Simulation summary

NiTi2S4 (C2/m), (101) surface by r2SCAN → surface energy per unit area 0.5 J m-2
(100) NiCo₂Nb₃Si₃ surface (Pnma, no. 62) by r2SCAN → surface energy per unit area 2.9 J m-2
(110) ZnIr₅Mg₂B₂ surface (P4/mbm, no. 127) by r2SCAN → surface energy per unit area 1.9 J m-2
(001) CuNiSb₂ surface (Pmma, no. 51), non-spin-polarized by r2SCAN → surface energy per unit area 0.7 J m-2
(211) Al₂MgSiP₄ surface (I-42m, no. 121) by r2SCAN → surface energy per unit area 1.1 J m-2
(0001) lanthanum sesquioxide surface (P6₃mc, no. 186) by r2SCAN → surface energy per unit area 0.5 J m-2
(100) HgMg₂Te₃ surface (Cmc2₁, no. 36) by r2SCAN+rVV10 → surface energy per unit area 0.3 J m-2
Ba3SnGe3Se (Pnma), (210) surface by r2SCAN → surface energy per unit area 0.5 J m-2